## CuBiTlCl<sub>6</sub> (C2, monoclinic)
r²SCAN+U+rVV10 results
modulus of the Cu atomic spin moment with SO coupling: 0.59 Bohr magnetons

## Rb2KPu3O12 (R-3m)
DFT (r2SCAN) results
m<sub>e</sub>*: 2.30 m_0

## Nb3W2Mo2 (P-1)
DFT (r2SCAN) results
mean atomic volume: 16.6 Å^3/atom

## C<sub>9</sub>H<sub>13</sub>ClCuN<sub>2</sub>O<sub>3</sub> (P2<sub>1</sub>, monoclinic)
r²SCAN+rVV10 results
Cu-site V<sub>zz</sub>: -7.54 ×10²¹ V/m²
Cu-site field-gradient asymmetry parameter: 0.63
magnitude of the Cu quadrupole coupling constant: 40.1 MHz
Cu NQR frequency ν<sub>NQR</sub> (highest line): 21.3 MHz
Cl-site V<sub>zz</sub>: 10.6 ×10²¹ V/m²
Cl-site field-gradient asymmetry parameter: 0.36